| Formula | Space group | System | Theory | Result |
|---|---|---|---|---|
| Ca₂NiRh₃ | R3̄m | - | r²SCAN | shear modulus 55.1 GPa; Young's modulus 145 GPa; Poisson ratio 0.31; density 7.33 g/cm³; hydrostatic bulk modulus 129 GPa; universal anisotropy index 0.19 |
| Mg₁₄AlSb | P6̄m2 | 121Sb Mössbauer parameters | r²SCAN | isomer shift against InSb (Sb) -0.96 mm/s; quadrupole coupling (Sb) -3.18 mm/s; field gradient Vzz (Sb) 7.26 ×10²¹ V/m²; field gradient's asymmetry (Sb) 0.00 |